When a two-dimensional (2D) nanosheet of MoReSe4 (Cm, #8) (2-layer stack) is calculated with PBE+D3(BJ), the cleaving energy is 0.61 J m⁻².
When a two-dimensional (2D) nanosheet of hexagonal graphite (carbon) (4-layer stack) is calculated with LDA, the cleaving energy is 0.15 J m⁻².
We ran PET-OMat-S+D3(BJ) (machine-learned potential) on a two-dimensional (2D) nanosheet of WSSe (P-3m1, #164) (1L) and found that its cleaving energy is 0.55 J m⁻².
When a sheet of MgPbO2 (P4mm) (4 layers) is calculated with rev-vdW-DF2, the cleaving energy is 0.20 J m⁻².
We ran PET-OMAD-S+D3(BJ) (machine-learned potential) on a two-dimensional (2D) nanosheet of SnO (stannous oxide) (Pmn21, #31) (3-layer stack) and found that its cleaving energy is 0.63 J m⁻².
We ran optB88-vdW on a two-dimensional (2D) nanosheet of ordered W0.5Mo0.5S2 (Pmma, #51) (4-layer stack) and found that its cleaving energy is 0.45 J m⁻².
We ran SevenNet-l3i5+D3(BJ) (machine-learned potential) on a two-dimensional (2D) nanosheet of Sb2Se3 (antimony triselenide) (Pnma, #62) (1L) and found that its cleaving energy is 0.55 J m⁻².
We ran r²SCAN+D3(BJ) on a two-dimensional (2D) nanosheet of Bi2Sb2SeTe5 (C2/m, #12) (1L) and found that its cleaving energy is 0.30 J m⁻².